First-principles data

- GaIn₃Ca₃ [C2/m]: r2SCAN meta-GGA formation energy -0.55 eV per atom
- CsLiThSe3 [Cmcm]: r2SCAN+rVV10 formation energy -1.83 eV per atom
- IrRh₃K₄O₈ [R-3m]: r2SCAN meta-GGA formation energy -1.24 eV per atom
- Hf₂CeBa₃O₉ [P-3m1]: r2SCAN meta-GGA formation energy -3.56 eV per atom
- Zn₁₁CuLa [C2/m]: r2SCAN meta-GGA formation energy -0.22 eV per atom
- Zr₅C₄N [Immm]: r2SCAN meta-GGA formation energy -1.23 eV per atom
- Cu₅RhNi₂ [C2/m]: r2SCAN meta-GGA formation energy 0.07 eV per atom
- In₈CuSc₂ [P4/mmm]: r2SCAN meta-GGA formation energy -0.28 eV per atom
- Sr₂₃Ba₆ [Fm-3m]: r2SCAN meta-GGA formation energy 0.06 eV per atom
- CeLaS₂F₂ [P4mm]: r2SCAN meta-GGA formation energy -3.41 eV per atom
- Ga₁₀NiSr₃ [Pmmm]: r2SCAN meta-GGA formation energy -0.48 eV per atom
- Rh₂Sc₅ [Ibam]: r2SCAN meta-GGA formation energy -0.59 eV per atom